DFT results

| Formula | Space group | Case | Theory | Remark | Result |
|---|---|---|---|---|---|
| breaking of the Si-N bond by F⁻(aq) in silicon nitride modeled as the cluster Si(NH2)2(OH)-NHSiH3 | - | no further explicit waters, etchant at 1 mol/L, associative path | ωB97M-V/C-PCM//B3LYP-D4 | this method missed its lab check; with so few waters the separated reactants lie too high, so the etchant seems too reactive | Gibbs energy of the reactant complex relative to the separated reactants (25 °C) -25.5 kJ/mol; Gibbs energy of the first transition state relative to the separated reactants (Si-F forms, 25 °C) 9.3 kJ/mol; Gibbs energy of the intermediate relative to the separated reactants (adduct, 25 °C) -26.1 kJ/mol; Gibbs energy of the second transition state relative to the separated reactants (Si-N breaks and H transfer, 25 °C) 45.1 kJ/mol; Gibbs energy of the product complex relative to the separated reactants (25 °C) -26.0 kJ/mol |
| bixbyite indium(III) oxide | - | silicon-titanium pair (Si_In–Ti_In), charge +2, C1 symmetry | RPBE at r2SCAN's lattice | - | mean distance from Si to 4 O neighbours (for the defect's Si) 1.709 Å |
| zinc-blende gallium antimonide | - | antimony-site bromine (Br_Sb) | r2SCAN+rVV10 with HSE06 band edges | an unsure finite-size correction; spin-orbit coupling matters here, and is left out | transition level above valence band (+2/+1) 0.47 eV; transition level below conduction band (+2/+1) 0.41 eV |
| 1 ML H(fcc)/Ru(0001) | - | Si atom (in a molecule with no bond to the surface; bonded to N and 3 C) of intact adsorbed SiMe3(NEt2), coverage 0.99 per nm² | PBEsol ΔSCF on r2SCAN+rVV10 geometries | its lab check passed, but had no case like this; at best metastable, as a reacted form is lower; the hole is probably overscreened in this small cell | core-level Si 2p3/2 binding energy (from the Fermi level, calibrated to one measured line) 100.11 eV |
| amorphous indium gallium oxide with an atomic In:Ga ratio of 1:5 | - | Ga atom (neighbours O at 1.86, 1.91, 2.02 and 2.07 Å; nearest metal Ga at 2.82 Å; 1.81 Å from the defect) with the most spin in its sphere at an O vacancy with one H 3.3 Å away (charge 0; as H on metal; the missing O was bonded to 3 Ga; the metals nearest to the vacant site are Ga at 1.4 Å, Ga at 1.8 Å, Ga at 2.2 Å, Ga at 3.2 Å and Ga at 3.6 Å) | r2SCAN meta-GGA | a learned potential made the glass; this form is never the stable one in HSE06 | net s spin on the atom (in its PAW sphere) 0.092 electrons; net p spin on the atom (in its PAW sphere) 0.095 electrons; net d spin on the atom (in its PAW sphere) 0.013 electrons |
| Si2Cl6 on Si-terminated CoSi2(111) pre-covered with 2.7 EtCp nm⁻² | - | 1.49 nm² cell | rev-vdW-DF2 | - | net Bader charge on the adsorbate -0.01 e; work function change on adsorption 0.05 eV; highest harmonic wavenumber of the adsorbate 594 cm-1 |
| phosphorus adatom on the (100) surface of rhodium | - | - | rev-vdW-DF2 | this method missed its lab check | formation energy (against PH3(g) and H2(g)) -2.98 eV |
| amorphous indium gallium zinc oxide with an atomic ratio of In:Ga:Zn = 4:1:1 | - | Zn atom (bonded to 5 O; to 4 O without the defect; 3.35 Å from the defect) at interstitial H (charge -1; as a hydroxyl; nearest metals Zn at 2.4 Å, In at 2.7 Å, In at 3.1 Å, Ga at 3.1 Å and Ga at 3.2 Å) | HSE06 on r2SCAN geometries | such values missed their lab check; a learned potential made the glass; it may ionize in a larger cell; metals trap two of the electrons, and in HSE06 such forms are almost never as stable as charge +1; includes a lasting rearrangement of the glass | quadrupole coupling C_Q of ⁶⁷Zn 16.1 MHz |
| HF-induced Si–Si bond breaking in the water-solvated silicon model cluster Si(OH)3-Si(OH)3 | - | 3 further explicit waters, etchant at 1 mol/L, associative path | ωB97M-V/SMD//B3LYP-D4 | this method missed its lab check | Gibbs energy of the reactant complex relative to the separated reactants (25 °C) 23.4 kJ/mol; Gibbs energy of the first transition state relative to the separated reactants (Si-F forms, 25 °C) 51.3 kJ/mol; Gibbs energy of the first intermediate relative to the separated reactants (adduct, 25 °C) 39.1 kJ/mol; Gibbs energy of the second transition state relative to the separated reactants (Si-Si breaks, 25 °C) 79.5 kJ/mol; Gibbs energy of the second intermediate relative to the separated reactants (with the bond broken and a new group on the center, 25 °C) 46.0 kJ/mol; Gibbs energy of the third transition state relative to the separated reactants (2 H transfers, 25 °C) 58.5 kJ/mol |
| amorphous In-Zn oxide (In:Zn = 2:1) | - | O atom (bonded to 3 In and 1 Zn; 3.70 Å from the defect) at an O vacancy (charge 0; the missing O was bonded to 4 In; nearest metals In at 1.4 Å, In at 2.0 Å, In at 2.4 Å, In at 2.8 Å and Zn at 3.7 Å) | HSE06 on r2SCAN geometries | such values missed their lab check; a learned potential made the glass | quadrupole coupling C_Q of ¹⁷O 1.27 MHz |
| monoclinic ZrO2 | P21/c | C on O's site next to N on O's site, charge 0, spin 1/2, on the O site with 4 Zr at a mean 2.21 Å and the O site with 3 Zr at a mean 2.09 Å, about C1 symmetry, nucleus: C with 1 N at 1.41 Å and 4 Zr at 2.13 to 2.46 Å, part of the defect, 1.41 Å from the atom with the most spin | HSE06 hybrid DFT | this charge is never the stable one | isotropic ¹³C hyperfine coupling a 4.98 MHz; axial ¹³C hyperfine coupling b (A∥ = a + 2b) 30.4 MHz; net spin on the atom (in its Voronoi cell) 0.356 electrons; net s spin on the atom (in its PAW sphere) 0.006 electrons; net p spin on the atom (in its PAW sphere) 0.155 electrons |
| amorphous indium gallium zinc oxide with an atomic ratio of In:Ga:Zn = 1:3:6 | - | O atom (neighbours Ga at 1.86 Å (which has 4 O), Zn at 2.02 Å (4 O), Zn at 2.03 Å (4 O), Zn at 2.11 Å (4 O)), defect-free, quenched sample 8 | LAK ΔSCF on r2SCAN geometries | not checked against measurements; a learned potential made the glass | core-level O 1s binding-energy shift (relative to its element's mean in the defect-free film) 0.43 eV |